First-principles data

crystal & case & functional & remark & result \\
\hline
an O vacancy with added N near the interface of amorphous SiO2 on amorphous InGaZnO4 & 0.8 Å into the amorphous InGaZnO4 from interface 1 & DFT-HSE06 & one site in one model; the glass itself may hold the carrier; this method missed its lab check & transition level above valence band of amorphous InGaZnO4 (0/-1) 2.18 eV \\
O vacancy decorated with NH near the interface of amorphous Al$_2$O$_3$ on amorphous InGaZnO$_4$ & 0.2 angstroms inside the InGaZnO$_4$ (amorphous) from interface 1 & HISS & one site in one model; a metastable level in HSE06; the same calculation in HSE06 missed its lab check & transition level above valence band of amorphous InGaZnO4 (+1/0) 1.68 eV \\